Calculated properties

With PBEsol on HSE06 geometries, we obtain for Ag substituting for Zr in monoclinic zirconia (P2$_1$/c) (charge -2, spin 1/2, about C1 symmetry, nucleus: Zr with 7 O at 1.97 to 2.28 Å, 3.84 Å from the atom with the most spin) (remark: not checked against measurements; the sign means little, as η is near 1) a quadrupole coupling eQVzz/h of ⁹¹Zr of 30.6 MHz.